NbAl (P63/mmc); MS2; volume per atom: 17 Å3/atom
HgZn3Te3S (Cm); HSE06 hybrid DFT; volume per atom: 28 Å3/atom